Task: estimate the HSE result for the (11-20) surface of Nb4AuSiC2 (space group P-6m2) (7.9 Å film).
Answer: computed band gap 0.00 eV

Task: estimate the vdW-DF result for the CaSr4O5 (110) surface (space group I4/m, #87) (11.3 Å film).
Answer: electron affinity 0.40 eV

Task: estimate the r²SCAN result for the CaBaF2 (10-10) surface (space group R-3m, #166) (5.0 Å film) (remark: doubtful).
Answer: work function 2.61 eV

Q: What does r²SCAN give for Ta2CoMnCa4O12 (space group P-1, #2)?
A: The density is 5.929 g/cm³, the mean distance to the nearest neighbour is 2.030 Å, the lattice constant a is 5.384 Å, the lattice constant b is 5.533 Å, the lattice constant c is 7.784 Å and the mean distance from Mn to its 6 nearest neighbours is 1.950 Å.

Q: What does HSE give for the SnCa3 (10-10) surface (space group P6_3/mmc, #194) (12.3 Å film) (remark: doubtful: it includes the strain energy of another functional's geometry)?
A: The surface energy is 0.68 J/m².

Task: estimate the DFT-LDA result for MoW2Se3STe2 (space group Cm, #8) (remark: doubtful: it includes the strain energy of another functional's geometry).
Answer: formation energy -0.51 eV per atom

Q: What does HSE give for the Al3PtMg3Ge2 (10-10) surface (space group P-62m, #189) (11.7 Å film)?
A: The work function is 3.92 eV.

Q: What does DFT-LDA give for the SnNaF2Br (001) surface (space group P2_1/m, #11) (7.7 Å film)?
A: The ionization potential is 5.91 eV.

Q: What does HISS give for BeCd3SeTe3 (space group Cm)?
A: The computed band gap is 2.00 eV.

Q: What does HSE give for a neutral P-on-Al antisite (site 1 of 2) in Ga2Al4P3Sb3 (space group P-4m2) (24-atom cell) (remark: doubtful)?
A: The net spin moment of the cell is 0.500 μB and the largest spin moment on one atom is 0.070 μB.

Q: What does HSE give for oxygen at the fluorine position in RhNiF6 (space group R-3, #148) (16.7% O)?
A: The lattice constant a is 5.037 Å, the lattice constant c is 13.43 Å, the mean distance from the doped site to its 2 nearest neighbours is 1.861 Å and the change in volume per atom is -1.833 %.

Task: estimate the r²SCAN result for neutral antisite indium on the hafnium sublattice in GaIn4Hf2 (space group P4/mbm, #127) (28-atom cell, from the pure elements).
Answer: formation energy 1.61 eV